Computed values

We ran r2SCAN+rVV10 on a surface Ir atom (bonded to 9 Ir, and to Cl and Ti of the adsorbate; 0.1 Å above the adsorbate-free surface's top heavy atom; one of 2 alike) beside the adsorbed product of the step TiCl4 → TiCl3* + Cl* on adsorbate-free Ir (111) facet (coverage 0.98 per nm²) (remark: the product may have lower forms) and found that its shortest bond length Ir-Ir is 2.70 Å, its longest bond length Ir-Ir is 2.82 Å, its bond length Ir-Cl (to the adsorbate) is 2.50 Å and its bond length Ir-Ti (to the adsorbate) is 2.94 Å.